Computed values

Crystal  Space group  Theory  Result
CuZnMo2O8  P1, #1  r2SCAN shifted to the HSE06 gap  RI (long-wavelength limit) 1.93; clamped-ion dielectric permittivity ε(∞) 3.71; optical constant n at 589 nm 1.96; optical birefringence (λ → ∞) 0.040; Δn(589 nm) 0.045; Abbe value 35
YVO3  Imma, #74  r2SCAN+U shifted to the HSE06 gap  RI (long-wavelength limit) 2.21; clamped-ion dielectric permittivity ε(∞) 4.87; optical constant n at 589 nm 2.35; optical birefringence (λ → ∞) 0.245; Δn(589 nm) 0.400; direct-transition absorption onset at α = 1 × 10⁴ cm⁻¹ 2.74 eV
C10H16Ag2Br4N4  P2_1/c, #14  r2SCAN+rVV10 shifted to the HSE06 gap  RI (long-wavelength limit) 1.78; clamped-ion dielectric permittivity ε(∞) 3.18; optical constant n at 589 nm 1.82; optical birefringence (λ → ∞) 0.105; Δn(589 nm) 0.109; Abbe value 28
AcCoF6  C2/m  r2SCAN+U shifted to the HSE06 gap  RI (long-wavelength limit) 1.64; clamped-ion dielectric permittivity ε(∞) 2.69; optical constant n at 589 nm 1.66; optical birefringence (λ → ∞) 0.079; Δn(589 nm) 0.089; Abbe value 40
NaGaTeSe  Cc, #9  r2SCAN+rVV10 shifted to the HSE06 gap  RI (long-wavelength limit) 2.45; clamped-ion dielectric permittivity ε(∞) 6.01; optical constant n at 589 nm 2.67; optical birefringence (λ → ∞) 0.168; Δn(589 nm) 0.188; direct-transition absorption onset at α = 1 × 10⁴ cm⁻¹ 2.75 eV
ZnTa4S8  F-43m  r2SCAN shifted to the HSE06 gap  RI (long-wavelength limit) 3.52; clamped-ion dielectric permittivity ε(∞) 12.4; optical constant n at 589 nm 3.19; direct-transition absorption onset at α = 1 × 10⁴ cm⁻¹ 0.82 eV; calculated absorption onset energy minus bandgap 0.20 eV; direct-transition absorption onset at α = 10 × 10⁴ cm⁻¹ 1.33 eV
Li2AgPtCl8  P-1, #2  r2SCAN shifted to the HSE06 gap  RI (long-wavelength limit) 2.67; clamped-ion dielectric permittivity ε(∞) 7.10; optical constant n at 589 nm 1.54; optical birefringence (λ → ∞) 1.710; Δn(589 nm) 2.416; direct-transition absorption onset at α = 1 × 10⁴ cm⁻¹ 1.38 eV
ReO2Cl3  Pnnm  r2SCAN+rVV10 shifted to the HSE06 gap  RI (long-wavelength limit) 2.17; clamped-ion dielectric permittivity ε(∞) 4.72; optical constant n at 589 nm 2.31; optical birefringence (λ → ∞) 0.206; Δn(589 nm) 0.280; Abbe value 9.8
Cs3KNp2Te6  C2/m, #12  r2SCAN+rVV10 shifted to the HSE06 gap  RI (long-wavelength limit) 2.45; clamped-ion dielectric permittivity ε(∞) 5.99; optical constant n at 589 nm 2.92; optical birefringence (λ → ∞) 0.170; Δn(589 nm) 0.552; direct-transition absorption onset at α = 1 × 10⁴ cm⁻¹ 1.79 eV
PbMn3(PO4)3  Imma  r2SCAN+U shifted to the HSE06 gap  RI (long-wavelength limit) 1.92; clamped-ion dielectric permittivity ε(∞) 3.68; optical constant n at 589 nm 1.91; optical birefringence (λ → ∞) 0.212; Δn(589 nm) 0.320; direct-transition absorption onset at α = 1 × 10⁴ cm⁻¹ 1.60 eV
gamma-Fe2WO6  -  r2SCAN+U shifted to the HSE06 gap  RI (long-wavelength limit) 2.42; clamped-ion dielectric permittivity ε(∞) 5.87; optical constant n at 589 nm 2.58; optical birefringence (λ → ∞) 0.088; Δn(589 nm) 0.118; Abbe value 11
Ba5I2O12  Pnma, #62  r2SCAN shifted to the HSE06 gap  RI (long-wavelength limit) 1.86; clamped-ion dielectric permittivity ε(∞) 3.46; optical constant n at 589 nm 1.89; optical birefringence (λ → ∞) 0.009; Δn(589 nm) 0.009; Abbe value 46
NaAgCaF4  Imma, #74  r2SCAN shifted to the HSE06 gap  RI (long-wavelength limit) 1.46; clamped-ion dielectric permittivity ε(∞) 2.14; optical constant n at 589 nm 1.47; optical birefringence (λ → ∞) 0.005; Δn(589 nm) 0.005; Abbe value 61
C10H10Br4MnN2  C2/c, #15  r2SCAN+rVV10 shifted to the HSE06 gap  RI (long-wavelength limit) 1.94; clamped-ion dielectric permittivity ε(∞) 3.76; optical constant n at 589 nm 1.95; optical birefringence (λ → ∞) 0.271; Δn(589 nm) 0.349; direct-transition absorption onset at α = 1 × 10⁴ cm⁻¹ 1.84 eV
ZrNF  R-3m  r2SCAN shifted to the HSE06 gap  RI (long-wavelength limit) 2.33; clamped-ion dielectric permittivity ε(∞) 5.42; optical constant n at 589 nm 2.41; optical birefringence (λ → ∞) 0.143; Δn(589 nm) 0.162; Abbe value 22
Cs2NaBiBr6  Fm-3m  r2SCAN+rVV10 shifted to the HSE06 gap  RI (long-wavelength limit) 1.92; clamped-ion dielectric permittivity ε(∞) 3.68; optical constant n at 589 nm 1.99; Abbe value 17; direct-transition absorption onset at α = 1 × 10⁴ cm⁻¹ 4.10 eV; calculated absorption onset energy minus bandgap 0.23 eV
Ca2CeH8  Immm, #71  r2SCAN shifted to the HSE06 gap  RI (long-wavelength limit) 2.44; clamped-ion dielectric permittivity ε(∞) 5.98; optical constant n at 589 nm 2.86; optical birefringence (λ → ∞) 0.221; Δn(589 nm) 0.479; direct-transition absorption onset at α = 1 × 10⁴ cm⁻¹ 2.24 eV
DyCrO3  Pnma  r2SCAN+U shifted to the HSE06 gap  RI (long-wavelength limit) 2.10; clamped-ion dielectric permittivity ε(∞) 4.41; optical constant n at 589 nm 2.14; optical birefringence (λ → ∞) 0.035; Δn(589 nm) 0.038; Abbe value 37
C4H4Al2Br6N2  P2_1/c, #14  r2SCAN+rVV10 shifted to the HSE06 gap  RI (long-wavelength limit) 1.76; clamped-ion dielectric permittivity ε(∞) 3.09; optical constant n at 589 nm 1.81; optical birefringence (λ → ∞) 0.080; Δn(589 nm) 0.104; Abbe value 18
Ba2NdMoO6  C2/m, #12  r2SCAN+U shifted to the HSE06 gap  RI (long-wavelength limit) 2.19; clamped-ion dielectric permittivity ε(∞) 4.82; optical constant n at 589 nm 2.28; optical birefringence (λ → ∞) 0.054; Δn(589 nm) 0.069; direct-transition absorption onset at α = 1 × 10⁴ cm⁻¹ 3.08 eV
Rb4Tb3BiS8  R-3m  r2SCAN+rVV10 shifted to the HSE06 gap  RI (long-wavelength limit) 2.27; clamped-ion dielectric permittivity ε(∞) 5.14; optical constant n at 589 nm 2.39; optical birefringence (λ → ∞) 0.131; Δn(589 nm) 0.169; Abbe value 14
Sr3Mg2Cu2P4  P-3m1, #164  r2SCAN shifted to the HSE06 gap  RI (long-wavelength limit) 2.92; clamped-ion dielectric permittivity ε(∞) 8.55; optical constant n at 589 nm 3.54; optical birefringence (λ → ∞) 0.216; Δn(589 nm) 0.502; direct-transition absorption onset at α = 1 × 10⁴ cm⁻¹ 1.87 eV
MgV3O(PO4)3  P2_1/m, #11  r2SCAN+U shifted to the HSE06 gap  RI (long-wavelength limit) 1.77; clamped-ion dielectric permittivity ε(∞) 3.14; optical constant n at 589 nm 1.81; optical birefringence (λ → ∞) 0.056; Δn(589 nm) 0.070; direct-transition absorption onset at α = 1 × 10⁴ cm⁻¹ 3.38 eV
RbLi2PbF5  P4/mmm  r2SCAN shifted to the HSE06 gap  RI (long-wavelength limit) 1.61; clamped-ion dielectric permittivity ε(∞) 2.58; optical constant n at 589 nm 1.63; optical birefringence (λ → ∞) 0.002; Δn(589 nm) 0.000; Abbe value 46